Ca4Co3NiO24Si8 (P1); HSE06; calculated band gap 4.75 eV